When IrNaS2 [R3m, #160] is calculated with HISS, the calculated minimum vertical band gap is 2.777 eV.